Relaxed structures from a DFT study of these cases:
- a Ga vacancy with added 2 H near the interface of amorphous Al2O3 on amorphous InGaZnO4
- a Ga vacancy near the interface of amorphous Al2O3 on amorphous InGaZnO4

They can include metastable forms and reference structures, such as a clean host or a free molecule. Learned potentials proposed many of the starting structures, and made any amorphous part.

A periodic cell (Al52Ga19H2In20O158Zn20, charge +5), relaxed in r2SCAN:
271
Lattice="11 0 0 0 11 0 0 0 25.6374" pbc="T T T"
O 7.539 9.519 0.218
Ga 8.323 3.734 0.258
O 0.284 9.937 0.254
In 2.612 3.936 0.537
O 5.637 7.201 0.586
Zn 3.586 0.43 0.687
Zn 6.968 0.296 0.75
Ga 5.718 5.322 1.012
In 9.393 9.134 0.959
O 9.033 5.264 1.101
In 10.969 6.147 1.136
In 3.585 7.539 1.122
O 5.833 3.265 1.153
O 1.405 7.724 1.164
O 3.873 5.355 1.484
O 9.107 2.618 1.553
Zn 10.975 2.917 1.634
O 0.482 0.996 1.782
O 3.268 2.117 1.775
O 3.269 9.842 1.772
Zn 1.398 9.641 1.878
O 0.996 4.438 2.192
O 5.682 0.273 2.387
O 9.539 7.554 2.412
O 8.712 10.679 2.37
Ga 5.402 2.117 2.464
O 6.394 5.686 2.785
Zn 8.366 5.888 2.839
Ga 10.29 0.366 3.014
O 4.3 7.769 3.159
Zn 8.599 2.986 3.333
Ga 2.723 1.974 3.527
O 0.244 9.727 3.468
O 6.936 2.18 3.627
Zn 4.827 4.829 3.675
O 0.916 6.731 3.683
In 4.188 9.933 3.662
Ga 10.524 7.955 3.883
In 7.304 0.035 4.021
O 4.449 2.783 3.98
Ga 1.336 4.913 3.955
Zn 2.736 7.215 4.115
O 9.323 4.487 4.299
In 6.036 7.43 4.348
O 9.94 1.534 4.39
O 2.789 0.394 4.498
O 1.577 3.015 4.49
O 3.145 5.303 4.564
O 5.966 9.537 4.646
O 8.024 7.048 4.859
Zn 1.266 9.707 5.138
O 6.302 4.457 5.229
Ga 5.886 2.654 5.285
Zn 10.665 3.268 5.288
O 2.912 8.75 5.31
O 8.661 10.138 5.429
O 10.638 8.2 5.685
O 6.821 1.214 5.899
O 0.755 4.906 5.895
In 8.185 5.184 5.913
O 5.31 6.863 6.234
In 9.767 0.608 6.348
In 2.69 4.008 6.284
Zn 2.559 0.756 6.47
In 8.639 8.339 6.525
O 4.609 3.091 6.73
Zn 0.192 6.55 6.682
O 0.752 10.704 6.749
O 9.945 2.636 7.013
Zn 5.479 5.041 7.024
In 3.509 7.553 6.978
O 4.236 0.089 7.349
O 9.307 6.385 7.347
In 6.445 10.867 7.35
O 2.106 2.38 7.484
O 3.49 5.473 7.691
O 1.49 7.611 7.67
O 7.296 4.483 7.793
O 7.06 8.95 7.779
O 8.502 0.499 8.047
Ga 0.79 9.269 7.976
Ga 4.338 2.206 8.351
In 8.016 2.572 8.463
In 0.309 2.882 8.647
O 10.052 9.07 8.63
O 6.102 1.635 8.705
O 4.142 8.421 8.778
Zn 8.637 5.458 8.984
Ga 3.91 10.327 9.011
O 2.003 9.788 9.301
Ga 3.285 5.159 9.485
In 6.158 8.126 9.466
O 9.458 3.736 9.574
O 0.029 1.1 9.671
O 3.501 1.113 9.678
O 4.26 3.582 9.724
O 1.676 3.875 9.934
In 9.371 10.942 9.874
O 7.941 7.113 10.007
Ga 9.641 7.951 10.047
O 5.114 6.311 10.133
O 5.535 10.127 10.101
Zn 1.645 0.353 10.323
Zn 2.732 8.127 10.256
Zn 6.184 1.029 10.569
O 8.08 1.447 10.581
O 2.386 6.335 10.57
Ga 3.001 2.711 10.856
O 10.257 6.476 10.888
O 9.643 9.395 11.261
In 0.844 5.26 11.454
O 5.402 6.072 11.508
In 9.186 2.761 11.719
O 2.15 1.415 11.811
O 3.037 9.351 11.769
H 4.087 4.564 11.86
Zn 8.473 6.215 11.868
Zn 4.765 10.136 11.994
O 3.348 4.052 12.234
O 5.34 0.94 12.305
O 10.923 3.624 12.326
O 4.782 7.073 12.302
O 8.095 4.465 12.36
O 5.693 8.228 12.353
O 10.128 1.054 12.853
Ga 0.916 1.365 13.113
Ga 9.8 8.982 13.051
O 8.388 7.711 13.177
O 0.544 8.278 13.348
Ga 2.093 9.326 13.282
O 0.792 5.585 13.593
Ga 6.002 1.888 13.693
O 7.827 2.164 13.822
O 5.822 3.717 13.918
Ga 6.771 8.146 13.941
Al 7.714 4.047 14.034
Zn 3.937 4.129 14.045
O 1.487 10.854 14.046
Al 0.092 4.045 14.117
O 1.165 2.653 14.332
O 6.808 10.018 14.335
H 7.812 10.079 14.396
Al 0.652 6.983 14.588
O 9.428 9.909 14.595
O 9.444 3.905 14.85
In 9.37 1.095 14.854
O 3.127 9.099 14.87
O 7.408 5.621 14.964
O 4.1 5.752 15.296
O 5.682 7.588 15.342
O 5.396 1.36 15.42
O 10.222 7.22 15.551
Al 3.695 7.543 15.574
O 2.009 6.837 15.653
Al 2.056 10.423 15.73
O 3.192 3.463 15.772
Al 5.812 5.698 15.857
Al 6.313 10.922 15.888
Al 8.677 6.441 15.99
Al 1.406 2.53 16.11
O 0.723 4.321 16.066
Al 2.407 5.115 16.136
Al 9.851 8.954 16.106
O 7.968 0.298 16.342
O 2.327 1.046 16.313
O 8.18 8.187 16.302
O 0.507 9.644 16.34
O 10.582 1.935 16.404
Al 4.676 2.701 16.457
Al 9.797 3.594 16.697
O 5.784 4.084 16.721
O 5.53 9.692 16.829
Al 6.558 8.18 17.021
O 8.919 5.157 17.176
O 8.092 2.822 17.26
O 6.625 6.355 17.41
O 3.938 7.668 17.381
O 2.758 10.114 17.555
Al 7.287 4.346 17.655
Al 7.958 1.19 17.878
O 2.538 5.253 17.877
Al 4.218 9.317 17.95
O 4.318 1.956 17.967
O 1.573 2.626 18.048
Al 0.984 9.591 18.074
Al 2.658 1.08 18.173
O 10.342 3.525 18.501
Al 2.733 6.885 18.474
O 10.18 9.112 18.505
O 6.496 0.526 18.623
O 1.385 7.975 18.593
Al 10.939 1.823 18.73
Al 1.177 4.334 18.695
O 0.952 0.23 18.802
O 9.397 0.848 18.81
O 6.799 8.492 18.755
O 0.133 5.767 18.873
Al 7.234 6.768 19.216
Al 9.483 5.055 19.266
Al 10.707 7.447 19.305
O 7.506 4.747 19.358
O 8.97 6.84 19.362
Al 5.143 1.501 19.515
O 4.585 9.331 19.681
Al 9.505 10.303 19.674
O 3.38 0.839 19.879
Al 6.414 9.952 19.855
O 3.484 6.748 20.039
O 1.901 4.273 20.377
O 5.969 6.378 20.388
O 0.521 1.925 20.463
O 6.022 2.798 20.463
O 8.028 10.207 20.536
Al 1.028 0.199 20.739
Al 6.169 4.612 20.829
Al 4.892 7.748 20.843
O 2.09 9.754 20.841
O 5.612 0.348 20.898
O 9.83 4.699 20.969
O 0.144 7.471 21.021
Al 3.783 10.438 21.009
Al 2.979 5.477 21.146
O 10.5 10.362 21.076
Al 1.337 3.016 21.518
O 6.261 8.785 21.478
O 4.408 4.557 21.665
Al 6.635 1.668 21.841
Al 1.69 8.189 21.8
Al 0.098 5.789 21.865
O 3.644 8.329 22.04
O 1.864 6.312 22.222
Al 7.637 9.639 22.174
O 8.296 2.351 22.257
O 7.224 4.858 22.311
Al 8.905 4.196 22.412
O 1.035 0.481 22.547
O 2.721 2.459 22.523
O 0.497 4.006 22.671
O 3.904 10.965 22.784
Al 4.163 3.368 22.947
Al 10.647 10.255 22.884
O 7.039 0.13 23.039
O 9.108 9.097 23.01
O 9.801 5.937 23.112
O 5.624 2.389 23.15
Al 2.499 0.863 23.337
O 0.81 8.882 23.292
O 5.059 6.49 23.518
Al 6.608 5.796 23.689
Al 4.161 7.948 23.666
Al 9.304 7.47 23.765
Al 5.389 10.873 23.768
Al 8.718 1.703 23.872
O 10.04 0.548 24.209
O 9.369 3.528 24.213
O 7.602 7.198 24.208
O 5.37 9.165 24.252
Al 0.15 3.944 24.358
O 4.076 3.505 24.715
O 2.86 8.08 24.819
O 2.186 0.531 25.001
Al 5.732 2.655 25.028
Al 1.072 8.413 25.024
O 6.725 4.648 25.083
O 7.514 1.981 25.178
O 1.052 5.161 25.242
O 10.305 7.674 25.223
Al 6.553 8.253 25.189
O 5.22 0.827 25.276
O 0.673 2.599 25.384
Al 0.481 0.763 25.518

A periodic cell (Al52Ga19H2In20O158Zn20, charge +5), relaxed in r2SCAN:
271
Lattice="11 0 0 0 11 0 0 0 25.6374" pbc="T T T"
O 7.537 9.588 0.202
O 0.335 9.92 0.237
Ga 8.299 3.719 0.271
In 2.53 3.86 0.522
Zn 7.04 0.403 0.705
O 5.685 7.239 0.659
Zn 3.593 0.532 0.757
Ga 5.7 5.328 0.936
In 9.412 9.149 0.875
O 5.867 3.312 1.149
O 9.029 5.219 1.142
In 3.593 7.574 1.107
In 10.993 6.114 1.215
O 1.413 7.722 1.172
O 3.838 5.34 1.371
O 9.045 2.531 1.544
Zn 10.943 2.842 1.624
O 0.455 0.931 1.772
O 3.123 2.169 1.756
O 3.372 9.882 1.817
Zn 1.471 9.634 1.874
O 0.976 4.34 2.192
O 9.422 7.579 2.34
O 8.858 10.498 2.441
O 6.194 0.64 2.46
Zn 8.15 6.038 2.64
Ga 5.904 2.427 2.711
O 6.233 5.598 2.809
Ga 10.418 0.197 3.075
Zn 4.274 4.795 3.231
O 4.106 7.596 3.165
Zn 8.882 2.814 3.401
Ga 2.925 1.971 3.549
O 0.359 9.587 3.535
O 0.699 6.602 3.585
Ga 10.397 7.9 3.83
In 4.067 9.728 3.816
O 4.565 2.917 3.958
O 7.108 3.11 3.958
Ga 0.958 4.771 4.038
In 7.364 10.701 3.961
Zn 2.504 7.097 4.093
O 9.946 4.246 4.243
In 5.91 7.134 4.314
O 9.919 1.308 4.444
O 5.98 9.22 4.388
O 2.99 0.392 4.502
O 1.67 2.889 4.544
O 2.9 5.239 4.487
O 8.007 6.74 4.754
O 2.891 8.584 5.337
Zn 10.938 2.827 5.402
Zn 1.107 9.277 5.379
O 6.48 0.911 5.516
Ga 6.107 2.714 5.512
O 8.594 9.95 5.511
In 8.677 4.977 5.713
O 10.523 7.991 5.652
O 0.757 4.768 6.078
In 2.764 3.988 6.228
O 5.276 6.58 6.213
In 9.766 0.375 6.443
Zn 2.644 0.531 6.437
In 8.537 8.107 6.526
O 7.389 3.664 6.596
O 4.757 3.292 6.723
O 0.766 10.596 6.755
Zn 0.236 6.429 6.857
O 10.095 2.389 7.035
In 3.538 7.465 7.082
In 6.382 10.772 7.228
O 9.27 6.195 7.34
O 4.212 10.65 7.313
Zn 5.544 5.069 7.44
O 2.412 2.218 7.484
O 1.475 7.666 7.586
O 3.355 5.42 7.705
O 6.959 8.814 7.691
O 8.361 0.477 8.012
Ga 0.813 9.266 8.148
Ga 4.191 2.188 8.326
In 7.927 2.602 8.398
O 6.001 1.602 8.468
In 0.33 2.831 8.64
O 10.015 9.125 8.628
O 6.981 4.674 8.878
O 4.131 8.209 8.976
Ga 3.886 10.12 9.065
Zn 8.992 5.47 9.19
O 2.032 9.823 9.339
O 9.429 3.58 9.535
Ga 3.111 4.96 9.455
O 5.309 5.982 9.527
In 6.21 8.045 9.495
O 0.019 1.036 9.604
O 1.39 4.235 9.592
O 3.701 0.931 9.749
O 4.097 3.416 9.768
In 9.315 10.971 9.856
O 6.261 5.089 10.076
O 8.034 7.208 10.081
Ga 9.711 8.014 10.103
O 5.593 10.067 10.107
Zn 1.693 0.424 10.243
O 10.519 6.43 10.21
Zn 6.143 0.941 10.326
O 7.975 1.427 10.576
Zn 3.54 7.686 10.878
O 2.743 5.996 10.963
Ga 3.649 2.324 11.249
O 9.701 9.451 11.279
In 0.755 5.264 11.355
O 5.563 7.49 11.642
In 9.079 2.81 11.683
O 2.133 1.434 11.753
H 3.357 4.708 11.838
Zn 7.679 6.38 11.831
O 3.101 9.326 11.806
Zn 4.785 10.276 11.96
O 5.116 1.293 12.158
O 10.864 3.628 12.262
O 3.332 3.861 12.352
O 8.111 4.63 12.357
O 5.608 8.595 12.614
O 10.091 1.111 12.814
Ga 0.885 1.439 13.039
Ga 9.746 9.044 13.065
O 8.299 7.804 13.176
O 0.509 8.348 13.327
Ga 2.068 9.397 13.257
O 0.66 5.65 13.508
Ga 5.979 2.034 13.652
O 7.805 2.24 13.7
O 5.87 3.852 13.945
Al 0.037 4.086 14.041
Al 7.728 4.163 14.018
Zn 4.01 4.331 14.027
Ga 6.767 8.343 14.027
O 1.466 10.931 14.008
O 1.089 2.694 14.309
O 6.766 10.224 14.365
H 7.766 10.286 14.4
Al 0.607 7.032 14.535
O 9.403 10.006 14.59
In 9.368 1.21 14.822
O 9.415 3.912 14.833
O 3.087 9.183 14.878
O 7.425 5.716 14.987
O 4.131 5.869 15.272
O 5.376 1.493 15.375
O 5.693 7.707 15.408
O 10.209 7.316 15.54
O 1.996 6.876 15.564
Al 3.675 7.634 15.56
O 3.173 3.568 15.736
Al 2.031 10.511 15.698
Al 6.29 0.077 15.935
Al 5.83 5.815 15.869
O 0.688 4.389 16.041
Al 8.668 6.55 16.014
Al 1.381 2.601 16.077
Al 2.367 5.181 16.111
Al 9.846 9.054 16.083
O 7.963 0.439 16.331
O 2.322 1.13 16.282
O 8.176 8.304 16.31
O 0.49 9.742 16.333
O 10.571 2.001 16.418
Al 4.654 2.826 16.435
Al 9.81 3.675 16.69
O 5.769 4.198 16.733
O 5.524 9.811 16.858
Al 6.558 8.289 17.039
O 8.939 5.244 17.173
O 8.094 2.925 17.268
O 6.658 6.449 17.423
O 3.903 7.754 17.369
O 2.742 10.21 17.547
Al 7.289 4.445 17.65
O 2.516 5.331 17.848
Al 7.976 1.295 17.883
O 4.325 2.034 17.931
Al 4.192 9.401 17.942
O 1.574 2.697 18.034
Al 2.657 1.157 18.144
Al 0.97 9.674 18.062
O 10.353 3.6 18.499
Al 2.712 6.955 18.461
O 10.176 9.19 18.514
O 6.509 0.619 18.612
O 1.378 8.059 18.581
Al 10.946 1.893 18.728
Al 1.175 4.4 18.691
O 0.949 0.3 18.808
O 9.398 0.929 18.827
O 6.799 8.572 18.772
O 0.142 5.843 18.88
Al 7.239 6.843 19.227
Al 9.489 5.128 19.258
Al 10.708 7.526 19.307
O 7.507 4.828 19.358
O 8.974 6.914 19.371
Al 5.149 1.589 19.486
O 4.573 9.402 19.675
Al 9.501 10.378 19.68
O 3.39 0.929 19.848
Al 6.412 10.03 19.855
O 3.474 6.802 20.017
O 1.909 4.323 20.369
O 5.963 6.449 20.392
O 0.524 1.981 20.47
O 6.017 2.869 20.459
O 8.023 10.279 20.545
Al 1.024 0.254 20.747
Al 6.169 4.678 20.824
Al 4.875 7.822 20.815
O 5.604 0.422 20.877
O 2.116 9.825 20.858
O 9.835 4.746 20.955
O 0.155 7.529 21.021
Al 3.795 10.551 20.983
Al 2.98 5.534 21.137
O 10.502 10.407 21.079
Al 1.346 3.07 21.517
O 6.243 8.853 21.475
O 4.408 4.623 21.677
Al 6.622 1.722 21.839
Al 1.703 8.234 21.801
Al 0.096 5.834 21.854
O 3.637 8.309 22.049
O 8.294 2.389 22.241
O 1.855 6.343 22.22
Al 7.633 9.685 22.174
O 7.23 4.909 22.299
Al 8.91 4.239 22.398
O 2.724 2.502 22.526
O 1.033 0.521 22.564
O 0.484 4.04 22.67
O 3.912 0.004 22.774
Al 10.653 10.278 22.884
O 7.019 0.167 23.038
Al 4.162 3.423 22.957
O 9.106 9.125 23.002
O 9.784 5.967 23.091
O 5.616 2.435 23.151
Al 2.507 0.899 23.345
O 0.816 8.906 23.292
O 5.06 6.493 23.619
Al 6.629 5.835 23.687
Al 4.161 7.953 23.669
Al 8.726 1.734 23.849
Al 9.306 7.496 23.754
Al 5.379 10.885 23.783
O 10.024 0.549 24.214
O 9.355 3.552 24.211
O 7.606 7.244 24.22
O 5.355 9.178 24.263
Al 0.126 3.957 24.356
O 4.066 3.514 24.731
O 2.86 8.085 24.82
O 2.215 0.56 25.013
Al 5.699 2.643 25.035
Al 1.072 8.396 25.018
O 7.502 2.017 25.136
O 6.75 4.691 25.071
O 10.316 7.661 25.21
Al 6.553 8.295 25.206
O 5.215 0.838 25.291
O 1.016 5.162 25.259
O 0.638 2.586 25.364
Al 0.496 0.745 25.511

A periodic cell (Al52Ga19H2In20O158Zn20, charge +5), relaxed in r2SCAN:
271
Lattice="11 0 0 0 11 0 0 0 25.6374" pbc="T T T"
Ga 8.324 3.731 0.249
O 7.541 9.517 0.217
O 0.286 9.938 0.254
In 2.612 3.935 0.527
O 5.634 7.199 0.581
Zn 3.589 0.429 0.685
Zn 6.973 0.293 0.756
Ga 5.722 5.322 1.001
In 9.395 9.138 0.957
O 9.03 5.268 1.081
In 10.965 6.151 1.12
In 3.582 7.535 1.125
O 5.841 3.264 1.153
O 1.404 7.723 1.161
O 9.107 2.622 1.548
O 3.879 5.347 1.483
Zn 10.975 2.921 1.629
O 0.481 1.001 1.78
O 3.267 2.123 1.762
O 3.269 9.844 1.77
Zn 1.399 9.64 1.877
O 0.986 4.45 2.179
O 5.679 0.274 2.384
O 9.543 7.556 2.407
O 8.708 10.684 2.365
Ga 5.407 2.114 2.461
O 6.4 5.69 2.775
Zn 8.374 5.887 2.823
Ga 10.287 0.371 3.009
O 4.287 7.766 3.155
Zn 8.595 2.987 3.326
Ga 2.72 1.975 3.51
O 0.245 9.736 3.463
O 6.94 2.171 3.628
Zn 4.821 4.823 3.642
O 0.92 6.752 3.689
In 4.19 9.933 3.658
Ga 1.327 4.931 3.934
Ga 10.521 7.968 3.882
In 7.3 0.026 4.028
O 4.45 2.782 3.971
Zn 2.74 7.226 4.144
O 9.328 4.497 4.274
In 6.039 7.418 4.323
O 9.942 1.542 4.385
O 2.784 0.399 4.486
O 1.575 3.022 4.469
O 3.143 5.305 4.53
O 5.973 9.514 4.613
O 8.03 7.062 4.849
Zn 1.273 9.717 5.131
O 6.319 4.452 5.21
Ga 5.892 2.65 5.277
Zn 10.666 3.277 5.266
O 2.925 8.766 5.329
O 8.681 10.141 5.412
O 10.651 8.226 5.684
O 6.79 1.189 5.897
O 0.752 4.917 5.873
In 8.196 5.199 5.891
In 2.691 4.018 6.232
O 5.304 6.857 6.212
In 9.766 0.613 6.34
Zn 2.554 0.782 6.454
In 8.637 8.351 6.519
O 4.604 3.123 6.708
Zn 0.22 6.575 6.66
O 0.761 10.727 6.743
O 9.935 2.65 6.994
Zn 5.486 5.048 6.994
In 3.546 7.585 7.007
O 4.228 0.124 7.329
O 9.336 6.399 7.313
In 6.448 10.909 7.429
O 2.102 2.415 7.469
O 3.452 5.489 7.659
O 1.513 7.631 7.675
O 7.307 4.525 7.777
O 7.078 8.973 7.788
Ga 0.813 9.291 7.969
O 8.511 0.527 8.053
Ga 4.331 2.256 8.335
In 8.045 2.617 8.441
In 0.302 2.89 8.624
O 10.086 9.098 8.639
O 6.113 1.752 8.68
O 4.201 8.408 8.836
Zn 8.667 5.492 8.947
Ga 3.911 10.356 8.977
O 2.041 9.812 9.287
Ga 3.092 5.098 9.396
In 6.236 8.227 9.549
O 9.482 3.773 9.554
O 0.04 1.119 9.666
O 3.493 1.171 9.662
O 4.233 3.65 9.697
O 1.642 3.889 9.937
O 5.575 10.309 9.941
In 9.382 10.96 9.88
O 8.018 7.128 9.964
Ga 9.707 7.967 10.055
Zn 1.659 0.381 10.312
Zn 2.783 8.144 10.274
O 5.311 6.324 10.368
Zn 6.204 1.149 10.543
O 8.107 1.486 10.57
O 2.44 6.342 10.568
Ga 3.039 2.729 10.871
O 10.307 6.514 10.934
O 9.683 9.416 11.264
In 0.878 5.3 11.506
O 5.75 5.958 11.512
In 9.219 2.785 11.714
O 2.164 1.437 11.811
H 4.029 4.673 11.842
Zn 8.44 6.221 11.816
O 5.8 8.543 11.762
O 3.049 9.386 11.768
Zn 4.744 10.272 11.896
O 3.341 4.101 12.227
O 5.321 1.054 12.26
O 10.938 3.662 12.342
O 8.114 4.468 12.359
O 5.503 7.527 12.673
O 10.144 1.074 12.845
Ga 9.816 8.962 13.045
Ga 0.932 1.366 13.119
O 8.411 7.696 13.154
Ga 2.118 9.328 13.29
O 0.571 8.274 13.36
O 0.849 5.587 13.635
Ga 6.015 1.917 13.692
O 7.839 2.175 13.827
O 5.842 3.74 13.938
Al 7.728 4.068 14.035
Zn 3.956 4.154 14.035
Ga 6.823 8.002 14.013
O 1.499 10.855 14.047
Al 0.105 4.056 14.138
O 1.172 2.656 14.335
O 6.759 9.923 14.319
H 7.751 10.037 14.326
Al 0.676 6.994 14.616
O 9.434 9.897 14.582
In 9.367 1.072 14.841
O 9.446 3.946 14.858
O 3.133 9.1 14.886
O 7.402 5.665 14.961
O 4.105 5.756 15.295
O 5.395 1.344 15.397
O 5.679 7.582 15.434
O 10.23 7.218 15.56
Al 3.707 7.548 15.598
O 2.02 6.846 15.694
Al 2.056 10.421 15.736
O 3.204 3.462 15.763
Al 5.809 5.699 15.894
Al 6.299 10.885 15.85
Al 8.694 6.429 16.009
Al 1.408 2.526 16.11
O 0.733 4.316 16.076
Al 2.418 5.112 16.14
Al 9.848 8.954 16.098
O 7.948 0.282 16.318
O 2.33 1.043 16.314
O 8.177 8.174 16.299
O 0.504 9.644 16.341
O 10.576 1.932 16.383
Al 4.681 2.688 16.449
Al 9.789 3.58 16.7
O 5.788 4.076 16.729
O 5.533 9.699 16.856
Al 6.558 8.174 17.047
O 8.918 5.143 17.189
O 8.089 2.81 17.259
O 6.639 6.336 17.445
O 3.941 7.667 17.407
O 2.754 10.111 17.56
Al 7.287 4.333 17.676
Al 7.952 1.17 17.861
O 2.549 5.243 17.884
O 4.325 1.942 17.96
O 1.573 2.616 18.049
Al 4.215 9.319 17.963
Al 0.98 9.584 18.077
Al 2.66 1.073 18.174
O 10.341 3.511 18.502
Al 2.732 6.878 18.482
O 10.179 9.102 18.509
O 6.505 0.52 18.64
O 1.384 7.97 18.599
Al 10.938 1.813 18.738
Al 1.183 4.326 18.693
O 0.951 0.224 18.805
O 9.397 0.833 18.792
O 6.814 8.486 18.773
O 0.137 5.756 18.873
Al 7.242 6.759 19.232
Al 9.489 5.043 19.273
Al 10.71 7.438 19.309
O 7.516 4.729 19.378
O 8.977 6.827 19.371
Al 5.147 1.493 19.515
O 4.591 9.326 19.691
Al 9.504 10.296 19.675
O 3.385 0.832 19.878
Al 6.419 9.95 19.863
O 3.486 6.744 20.047
O 1.906 4.265 20.378
O 5.972 6.37 20.397
O 0.52 1.919 20.467
O 6.017 2.792 20.465
O 8.031 10.21 20.546
Al 1.03 0.192 20.741
Al 6.171 4.603 20.834
O 2.093 9.749 20.842
O 5.612 0.342 20.907
Al 4.896 7.742 20.851
O 9.839 4.689 20.975
O 0.149 7.463 21.024
Al 3.786 10.431 21.015
O 10.502 10.356 21.076
Al 2.982 5.47 21.151
Al 1.341 3.01 21.518
O 6.267 8.779 21.486
O 4.411 4.55 21.668
Al 6.637 1.662 21.838
Al 1.694 8.183 21.801
Al 0.104 5.782 21.871
O 3.647 8.331 22.043
O 1.869 6.308 22.227
Al 7.641 9.636 22.18
O 8.297 2.345 22.253
O 7.227 4.851 22.314
Al 8.906 4.187 22.412
O 1.036 0.476 22.548
O 2.724 2.451 22.521
O 0.508 4.003 22.671
O 3.906 10.961 22.789
Al 4.167 3.358 22.946
Al 10.65 10.25 22.884
O 7.047 0.129 23.045
O 9.113 9.093 23.012
O 9.806 5.932 23.116
O 5.627 2.379 23.151
Al 2.5 0.857 23.337
O 0.815 8.88 23.292
O 5.062 6.493 23.512
Al 6.609 5.796 23.684
Al 4.165 7.95 23.668
Al 9.306 7.465 23.764
Al 5.393 10.875 23.77
Al 8.714 1.692 23.867
O 10.041 0.544 24.208
O 9.371 3.522 24.206
O 7.604 7.195 24.207
O 5.373 9.167 24.252
Al 0.15 3.943 24.355
O 4.08 3.503 24.713
O 2.864 8.081 24.821
O 2.186 0.531 25.001
Al 5.735 2.652 25.027
Al 1.076 8.415 25.023
O 6.723 4.645 25.077
O 7.516 1.979 25.177
O 1.056 5.161 25.233
O 10.307 7.677 25.22
Al 6.556 8.251 25.187
O 5.223 0.826 25.278
O 0.675 2.6 25.381
Al 0.482 0.764 25.517
